{"formula": "tetragonal Cs₂HgF₄", "sg": "I4/mmm", "case": "-1.5% biaxial strain in the (001) plane", "xc": "DFT-LDA", "E_strained − E_unstrained [meV/atom]": 1.879, "average in-plane stress (σxx + σyy)/2 (tensile > 0) [GPa]": -1.001}
{"formula": "HfTaTe₄", "case": "two-dimensional (2D) nanosheet, +3% biaxial strain in its plane", "xc": "PET-OMat-S (machine-learned potential)", "E_strained − E_unstrained [meV/atom]": 15.19, "average in-plane stress (tensile positive) [N/m]": 1.798}
{"formula": "BiSbS₃", "case": "two-dimensional (2D) nanosheet, +0.8% biaxial strain in its plane", "xc": "MACE-MPA-0 (machine-learned potential)", "E_strained − E_unstrained [meV/atom]": 0.820, "average in-plane stress (tensile positive) [N/m]": 0.578}
{"formula": "GeCrTe₃", "case": "two-dimensional (2D) nanosheet, +1.6% biaxial strain in its plane", "xc": "MACE-MPA-0+D3(BJ) (machine-learned potential)", "E_strained − E_unstrained [meV/atom]": 4.523, "average in-plane stress (tensile positive) [N/m]": 1.077}
{"formula": "monoclinic TiFe₅Co₆", "sg": "P2/m", "case": "+2.25% shear strain between [001] and [010]", "xc": "EAM (force field)", "E_strained − E_unstrained [meV/atom]": 2.247, "shear stress σs [GPa]": 2.729}
{"formula": "orthorhombic In₂PBr", "sg": "Pmn2₁", "case": "+3% uniaxial strain along [100]", "xc": "PBE+D3(BJ)", "E_strained − E_unstrained [meV/atom]": 3.993, "uniaxial stress (tension positive) [GPa]": 1.395}
{"formula": "rhombohedral PdCoOSe", "sg": "R3m", "case": "+1.5% uniaxial strain along [0001]", "xc": "CHGNet 0.3.0 (machine-learned potential)", "E_strained − E_unstrained [meV/atom]": 0.129, "uniaxial stress (tension positive) [GPa]": 0.524}
{"formula": "orthorhombic FeCo₂Pt", "sg": "Pmm2", "case": "+1.6% uniaxial strain along [010]", "xc": "PET-OMat-S (machine-learned potential)", "E_strained − E_unstrained [meV/atom]": 2.571, "uniaxial stress (tension positive) [GPa]": 4.091}
{"formula": "trigonal Al₄TeSe₂S", "sg": "P3m1", "case": "+0.75% biaxial strain in the (0001) plane", "xc": "PBE+D3(BJ)", "E_strained − E_unstrained [meV/atom]": 0.888, "average in-plane stress (σxx + σyy)/2 (tensile > 0) [GPa]": 0.790}
{"formula": "2H-SiC", "case": "+1% biaxial strain in the (11-20) plane", "xc": "MEAM (force field)", "E_strained − E_unstrained [meV/atom]": 3.311, "average in-plane stress (σxx + σyy)/2 (tensile > 0) [GPa]": 5.059}
{"formula": "B20 CoSi", "sg": "P2₁3", "case": "-3% uniaxial strain along [001], other dimensions held", "xc": "PET-OMat-S (machine-learned potential)", "E_strained − E_unstrained [meV/atom]": 12.26, "uniaxial stress (tension positive) [GPa]": -12.66}
{"formula": "high quartz (SiO₂)", "case": "+3% biaxial strain in the (0001) plane", "xc": "non-SCC DFTB (tight binding)", "E_strained − E_unstrained [meV/atom]": 10.03, "average in-plane stress (σxx + σyy)/2 (tensile > 0) [GPa]": 4.133}